DFT results

| Crystal | Space group | Functional | ωp [eV] | vF,rms [×10⁵ m/s] | λ × ρ0 [×10⁻¹⁶ Ω m²] | Lowest Drude plasma frequency [eV] | Largest intraband plasma frequency [eV] | Product of resistivity and electron mean free path along the most favourable axis [×10⁻¹⁶ Ω m²] |
|---|---|---|---|---|---|---|---|---|
| tetragonal Hf₂Zn₂In | P4/mbm, tetragonal | r²SCAN | 2.95 | 4.37 | 25.9 | 2.52 | 3.66 | 17.1 |
| monoclinic BaRuGe₂ | P2₁/m, monoclinic | r²SCAN | 2.75 | 3.55 | 25.2 | 2.34 | 2.95 | 22.3 |
| rhombohedral CoNi₂CuAl₄ | R3̄m, rhombohedral | r²SCAN | 4.76 | 6.59 | 15.0 | 3.20 | 5.37 | 11.5 |
| orthorhombic Sc₂Ni₂Si₃ | Cmcm, orthorhombic | r²SCAN | 2.34 | 2.64 | 27.5 | 1.82 | 2.76 | 21.3 |
| rhombohedral NiTa₈C₄S₈ | R3̄m, rhombohedral | r²SCAN | 2.92 | 4.88 | 29.8 | 1.08 | 3.49 | 21.1 |
| MgAu2Al | P63/mmc | r²SCAN | 6.50 | 12.0 | 14.3 | 5.01 | 7.14 | 12.1 |
| monoclinic Ba₂CuAu₆In | C2/m, monoclinic | r²SCAN | 3.62 | 5.87 | 23.5 | 2.45 | 4.18 | 17.8 |
| monoclinic BaMg₉Ag₃ | C2/m, monoclinic | r²SCAN | 4.30 | 5.78 | 16.8 | 4.04 | 4.72 | 14.9 |
| tetragonal Y₅Te | P4/mmm, tetragonal | r²SCAN | 1.85 | 2.23 | 33.5 | 1.64 | 1.95 | 30.7 |
| trigonal Cu₇Te₄ | P3̄m1, trigonal | r²SCAN | 2.45 | 4.03 | 34.4 | 1.28 | 2.86 | 25.7 |
| monoclinic La₅Ag | Cm, monoclinic | r²SCAN | 2.43 | 2.61 | 23.6 | 2.17 | 2.59 | 21.1 |
| monoclinic Pd₈SiP₂ | C2/m, monoclinic | r²SCAN | 4.24 | 5.33 | 15.5 | 3.39 | 4.69 | 13.6 |
| orthorhombic TaCo₆Ga₅ | Cmmm, orthorhombic | r²SCAN | 3.65 | 4.58 | 17.6 | 1.80 | 4.65 | 10.9 |
| EuMg2Si2 | I4/mmm | r²SCAN | 3.16 | 4.41 | 23.8 | 2.87 | 3.66 | 17.1 |
| orthorhombic La₃Sb₂As | Immm, orthorhombic | r2SCAN+rVV10 | 0.88 | 3.80 | 255 | 0.84 | 0.90 | 246 |
| tetragonal TiTaCuAu | P4mm, tetragonal | r²SCAN | 3.33 | 4.15 | 19.5 | 1.67 | 3.91 | 14.2 |